Calculated properties

| compound | case | functional | remark | length of the diffusive jump over the energy barrier [Å] | maximum net displacement of a glass atom in the jump over the barrier [Å] | barrier height of that single hop above the higher of its two minima, at coarser numerical settings [eV] | ΔE‡ for that one hop from the deeper to the shallower site (coarser settings) [eV] |
|---|---|---|---|---|---|---|---|
| SiO$_2$ (amorphous) | one Kr atom, at one supercell's bottleneck, ringed by 7 Si and 7 O atoms and centred 2.11 Å from the nearest atom of the empty host, with a closest Kr–O contact of 2.77 Å | r2SCAN+rVV10 | a learned potential made the glass | 4.9 | 0.7 | 1.05 | 1.34 |